First-principles data

rev-vdW-DF2 predicts that the reaction N2H4* → 2 NH2* on Mo(110) precovered with 1.1 PhEt per nm² (1.75 nm² cell, PhEt: ethylbenzene) (remark: this method missed its lab check on clean surfaces' barriers; the clean surface's cell may differ in width) has an ETS(covered) − ETS(clean), both relative to the gas phase of 0.20 eV.

PBEsol predicts that a lattice vacancy in fcc copper (remark: this method missed its lab check) has a relaxation volume of -3.9 Å^3, a slope of the defect formation energy versus biaxial strain in the (111) plane (tensile positive) of 52 meV/% and a slope of defect formation energy vs. axial tensile strain, uniaxial stress in the [100] direction of 7 meV/%.

binary-encounter-Bethe (BEB) theory on Hartree-Fock orbitals with an ωB97M-V threshold predicts that gaseous Zr(OiPr)3 (name: triisopropoxozirconium) (remark: not checked against measurements; Hartree-Fock's electronic state may differ from DFT's) has a total ionisation cross section σ_ion for 8 eV electrons of 0.559 Å², a total ionisation cross section σ_ion for 10 eV electrons of 1.01 Å², a total ionisation cross section σ_ion for 12 eV electrons of 1.55 Å², a total ionisation cross section σ_ion for 15 eV electrons of 3.87 Å², a total ionisation cross section σ_ion for 20 eV electrons of 10.5 Å² and a total ionisation cross section σ_ion for 30 eV electrons of 20.8 Å².

HSE06 gives Mn at the Hf position in ordered Hf0.5Zr0.5O2 (#7) (net spin 4 μB at charge -1 and 5 μB at charge -2) (remark: such values missed their lab check) a photoluminescence linewidth at 0 K for recombination of a conduction-band electron with the defect in charge state -1 of 0.63 eV.